Computed values

[DFT-PBEsol] ordered LaIn₀.₅Ga₁.₅Al₂ [Amm2]: average distance from In to its 5 nearest neighbors = 2.711 Å
[DFT-PBEsol] La₂Ag₄Zn₃In [Amm2]: average distance from In to its 5 nearest neighbors = 2.728 Å
[DFT-r2SCAN] Y₃AlIn₂O₉ [Cc]: average distance from In to its 5 nearest neighbors = 2.126 Å, average distance from Al to its 5 nearest neighbors = 1.890 Å